Calculated properties

| Compound | Space group | System | Method | Remark | Result |
|---|---|---|---|---|---|
| the reaction MoOCl4* → MoOCl3* + Cl* on Mo(321) precovered with 7.2 CH3 per nm² | - | 1.11 nm² cell | harmonic transition-state theory on RPBE//rev-vdW-DF2 | the saddle has no imaginary mode on a rigid slab; the layer rearranges into a higher form than its reference, and a lower one may exist; the search may have missed a lower arrangement of the layer; any barrier to entering the layer is left out; may be too fast, as any rise to the separated fragments isn't counted | decadic logarithm of the reactive sticking coefficient at 300 °C in the absence of blocking by the layer -11.3 |
| HfO₂/SiO₂ on s-Si₀.₇₅Ge₀.₂₅(001) (pseudomorphic to Si) | - | Si atom (bonded to 1 H at 1.47 Å, 2 Si at 2.34 to 2.35 Å and 1 Ge at 2.39 Å; bonded to the added H; 4.6 Å into the Si0.75Ge0.25 from the Si0.75Ge0.25/SiO2 interface at the channel's upper face) at a Si vacancy with added 3 H (charge -1; 3.2 Å into the Si0.75Ge0.25 from the Si0.75Ge0.25/SiO2 interface at the channel's upper face) in a stack | HSE06 ΔSCF | atoms' shifts narrowly missed their lab check; one small model of the interface; the alloy is an ordered stand-in; the frozen core made Si's shifts 12% too large in test molecules | ΔBE(Si 2p) vs. the interior average of defect-free Si₀.₇₅Ge₀.₂₅ -0.34 eV |
| reaction RhCp(CO)* → Rh(Cp)* + CO* on Rh(100) | - | - | r²SCAN+rVV10//rev-vdW-DF2 | this method puts whole depositions too far uphill; a ligand is bound by another atom than usual; an adsorbate's ring lies on the surface, and has nearly left its metal | reaction energy at infinite separation of the adsorbed species 0.18 eV |
| exchange reaction ZrF₄(g) + SiCl₄(g) → ZrClF₃(g) + SiCl₃F(g) | - | - | ωB97X-D3(BJ) | - | reaction entropy ΔSr (298 K, 1 bar) 22.9 J/(mol K); zero-point energy difference (products minus reactants) 1.3 kJ mol⁻¹ |
| gas-phase oxidative insertion of Rh(Me-amd)(CO)₂ into HBr to form RhH(Me-amd)Br(CO)₂ | - | Me-amd: N,N'-dimethylacetamidinate | PW6B95-D3(BJ)//ωB97X-D3(BJ) | the same calculation in ωB97M-V missed its lab check on transition metals' reaction enthalpies; the path may end in a higher isomer of the product | 298 K reaction enthalpy -36.8 kJ mol⁻¹ |
| amorphous Ga-Zn oxide (Ga:Zn = 5:1) | - | Ga atom (bonded to 4 O; 2.28 Å from the defect) at an O vacancy holding one H (charge -1; as H on metal; the missing O was bonded to 3 Ga; nearest metals Ga at 1.5 Å, Ga at 1.5 Å, Ga at 1.8 Å, Ga at 3.3 Å and Ga at 3.5 Å) | LAK on r²SCAN geometries | such values missed their lab check; a learned potential made the glass; metals trap two of the electrons | ⁷¹Ga quadrupolar coupling constant C_Q 13.7 MHz |
| diamond cubic Si | No. 227 | interstitial copper paired with tin on a lattice site, total spin moment of 0 μB in the +1 charge state and 1 μB in the 0 charge state | HSE06 | depends on the cell's size | configuration-coordinate difference ΔQ between the q = +1 and q = 0 equilibrium geometries 0.26 amu^½ Å; largest single-atom relaxation between charge states +1 and 0 0.01 Å |
| free sheet of graphene | - | one impact of a neutral 15 eV Ar atom, incident along the normal, aimed at a point 0.1 Å from the middle of the widest gap between the top atoms, on a line that passes 1.32 Å from C at the top and 1.36 Å from C at the top, slab at 0 K | r²SCAN molecular dynamics | one trajectory, not a mean | largest depth attained by Ar along the inward normal from the uppermost host atom (negative above it) -1.19 Å; minimum over time of the distance from the projectile to the nearest C atom 2.07 Å; max. recoil KE of any C slab atom 1.33 eV |